Calculated properties

With r2SCAN ΔSCF, we obtain for a Zn atom (neighbours O at 1.88, 1.94, 2.01 and 2.03 Å; nearest metal In at 2.92 Å; 2.66 Å from the defect) at interstitial H (charge +1; as a hydroxyl; nearest metals Ga at 2.3 Å, Ga at 2.4 Å, Ga at 2.6 Å, Zn at 2.7 Å and In at 2.7 Å) in a-In–Ga–Zn–O with cation ratio In:Ga:Zn = 2:2:1 (remark: not checked against measurements; a learned potential made the glass; without the cell's charged background, about 0.2 eV higher per unit of positive charge) a core-level Zn 2p binding-energy shift (relative to its element's mean in the defect-free film) of -0.25 eV.
Calculations on Fe on Ga's site in zinc-blende GaSb (F-43m) with r2SCAN+rVV10 (remark: this charge state isn't settled) yield a distance from the Fe atom to its nearest neighbour, Sb (charge 0) of 2.59 Å and a displacement of the Fe atom from the lattice site (charge 0) of 0.09 Å.
Calculations on the N vacancy in beta-silicon nitride (N site at Wyckoff 2c (3-fold axis), q = +1, without phonon–carrier scattering, defect density 1e20 cm⁻³, orientational average) with PBEsol (partly with r2SCAN force constants) + T-matrix and Boltzmann transport (remark: the same calculation in r2SCAN missed its lab check on dopants that give free carriers; the defect's scattering is probably a little low; this method makes the pure crystal's conductivity far too high; a defect's relative effect may be much too large; a lower structure may have been missed; this charge state may not be the stable one) yield a reduction of the lattice thermal conductivity at 300 K of 46 %.
With ωB97M-V//PBE0-D3(BJ), we obtain for the gas-phase reaction Li(NMe2) → Li + NMe2 (remark: not checked against measurements) a bond dissociation enthalpy at 298 K of 241.9 kJ/mol, a Gibbs energy of reaction at 298 K and 1 bar of 205 kJ/mol, a Gibbs energy of reaction at 500 K and 1 bar of 180 kJ/mol and a Gibbs energy of reaction at 700 K and 1 bar of 155 kJ/mol.
With rev-vdW-DF2, we obtain for an ordered monolayer of the carboxylic acid C11H5F17O2 (R-COOH → RCOO* + ½ H2, R = 1H,1H,2H,2H-perfluorodecyl) on clean Cu(111) single-crystal surface (coverage 3.64 molecules nm⁻², 2 per surface cell) a number of gauche bonds in the tails of 0 per cell, a mean number of bonds to the surface of 2 per molecule and a mean bond length from the molecule's O to the surface's Cu of 2.00 Å.
With r2SCAN+rVV10, we obtain for one H2 molecule in densified glassy SiO2 (at the transition state in the bottleneck of one simulation cell, within a ring of 6 Si and 6 O, centered 1.85 Å from the nearest atom of the unperturbed glass, shortest contact H···O 2.06 Å) (remark: the glass is a bond-switching model) a Bader charge of the molecule of 0.01 e, a bond length in the molecule of 0.733 Å, a largest displacement of an atom of the glass of 0.38 Å and a strain energy of the glass of 0.27 eV.
Calculations on the reaction Al(CH3CH(CH3)O)(C2H5)* → Al(CH3CH(CH3)O)* + C2H5* on Al-terminated γ-TiAl(110) with rev-vdW-DF2 (remark: this method puts whole depositions too far uphill) yield a reaction energy (each species adsorbed separately) of 0.86 eV.
With r2SCAN, we obtain for a Zn atom (bonded to 4 O; 3.24 Å from the defect) at interstitial H (charge +1; as a hydroxyl; nearest metals Zn at 2.3 Å, Zn at 2.5 Å, Zn at 2.5 Å, In at 2.6 Å and In at 2.7 Å) in a-In–Ga–Zn–O with cation ratio In:Ga:Zn = 3:1:2 (remark: such values missed their lab check; a learned potential made the glass) a quadrupole coupling C_Q of ⁶⁷Zn of -15.0 MHz and a field-gradient asymmetry η of 0.71.
With r2SCAN ΔSCF, we obtain for a Zn atom (neighbours O at 1.86, 1.87 and 1.89 Å; nearest metal Ga at 2.75 Å; 2.62 Å from the defect) at an O vacancy (charge +2; the missing O was bonded to 1 In and 2 Zn; nearest metals Zn at 2.6 Å, Zn at 2.7 Å, In at 3.1 Å, Zn at 3.5 Å and Ga at 3.6 Å) in amorphous InGaZnO4 cooled from the melt at 270 K/ps (remark: not checked against measurements; a learned potential made the glass; includes a lasting rearrangement of the glass; without the cell's charged background, about 0.2 eV higher per unit of positive charge) a core-level Zn 2p binding-energy shift (relative to its element's mean in the defect-free film) of 0.62 eV.
With r2SCAN with spin–orbit coupling, we obtain for AuCu3-type YIn3 (remark: not checked against measurements) a squared Drude plasma energy of 41.8 eV².
Calculations on a free-standing (111) slab of polar orthorhombic (Pca21) Hf0.5Zr0.5O2 with 5 cation layers (polarization along c, alternating Hf and Zr planes, 1×2 supercell, 1 O²⁻ moved from the negative to the positive surface per 91 Å² cell) with one-shot HSE06 on r2SCAN+rVV10 orbitals and geometries (remark: not checked against measurements) yield a surface energy (mean of both faces) of 1.2 J/m², an energy relative to the bulk monoclinic (P21/c) phase of 417.5 meV per cation, an energy of the crystal that it was cut from relative to the bulk monoclinic (P21/c) phase of 66.1 meV per cation, an energy change from the bare film (per pair of charges put on the faces, negative if favorable) of -0.624 eV and a change in ionisation energy from the bare film (from the bulk band edge, mean of both faces) of -0.11 eV.
With HSE06, we obtain for interstitial W in monoclinic HfO2 (P21/c) (charge -1, spin 1/2, about C1 symmetry, nucleus: W with 5 O at 2.11 to 2.28 Å and 2 Hf at 2.55 to 2.58 Å, part of the defect and with the most spin) (remark: transition-metal guests' couplings missed their lab check; much of the isotropic part may be the PAW potential's error; the PAW potential made test molecules' isotropic parts too large; the orbital term is left out, and may be large; the isotropic part lacks core polarization; in a test radical the isotropic part was over 25% off the all-electron value) an isotropic ¹⁸³W hyperfine coupling a of -34.8 MHz.